bare GaN(10-10), etch step (*N)2(*NCl)GaCl → the surface without it + GaCl(g) (GaCl leaving; once the site has reacted with 1 Cl2), 0.99 nm² cell by r2SCAN+rVV10 (remark: it's only for a move to another site; the saddle may be that of another motion; charges from the smooth valence density) => Bader effective charge of the reacting Ga atom at the reaction's saddle point 1.56 e
bare β-Ga2O3(010), reaction Hf(NMe2)4 → Hf(NMe2)3* + NMe2* (dissociative adsorption), 1.37 nm² cell by r2SCAN+rVV10 (remark: the saddle may be that of another motion) => Bader partial charge of the reacting gallium atom at the transition state 1.88 e, Bader partial charge of the reacting oxygen atom at the transition state -1.33 e, Bader partial charge of the reacting hafnium atom at the transition state 2.56 e, Bader partial charge of the reacting nitrogen atom at the transition state -1.27 e